crystal  space group  system  functional  remark  result
Ba4SbTe2Br(100)  #139  13.8 Å film  LDA  doubtful: it includes the strain energy of another functional's geometry  surface energy per unit area 0.35 J m⁻²
Ta3MoSi2  #42  neutral interstitial H atom, 36-atom cell  r2SCAN  -  max. displacement of host atoms 0.061 angstrom
LaCoC2(010)  #9  13.5 Å film  AM05  doubtful: it includes the strain energy of another functional's geometry  surface energy per unit area 1.45 J m⁻²
Sc2ZrN3  #164  -  N12-SX  -  electronic DOS in a window of about ±0.4 eV centered on the Fermi energy 0.139 states/eV per atom
Fe13In2Ga  #38  -  PBEsol+DMFT  -  largest paramagnetic-state d-shell local moment at long times 2.336 Bohr magnetons; largest instantaneous d-shell magnetic moment 2.632 Bohr magnetons
K3YCl6  #148  neutral Cl self-interstitial, 30-atom cell  HSE06  -  calculated widest gap in the density of states around E_F 4.335 eV; calculated E_gap (HOMO-LUMO) 1.980 eV; net spin magnetization integrated over the cell 1 Bohr magnetons; largest on-site spin moment 0.442 Bohr magnetons
Cd2HgTe3  #5  neutral vacant Te site (4-fold site), 24-atom cell, from the pure elements  PET-OMAD-S+D3(BJ) (machine-learned potential)  -  E_f 1.69 eV
layered perovskite Sr2VO4  -  -  MS-B86bl  -  electronic DOS in a window of about ±0.4 eV centered on the Fermi energy 0.265 states/eV per atom; spin polarization P close to the Fermi level 94.44 %; largest on-site spin moment 0.998 Bohr magnetons
Sc6P3Sb2Bi  C2/m  -  SCAN  doubtful: it includes the strain energy of another functional's geometry  ΔE_f -1.30 eV atom⁻¹
Ga9NAs8  #157  neutral As self-interstitial, 36-atom cell  PBEsol  doubtful  net spin magnetization integrated over the cell 0.125 Bohr magnetons; largest on-site spin moment 0.018 Bohr magnetons
HgBi2(10-11)  #164  9.4 Å film  r2SCAN  -  electronic DOS in a window of about ±0.2 eV centered on the Fermi energy 0.258 states/eV per atom
PdNb2Se6  #12  -  HSE06  -  electronic DOS in a window of about ±0.4 eV centered on the Fermi energy 0.133 states/eV per atom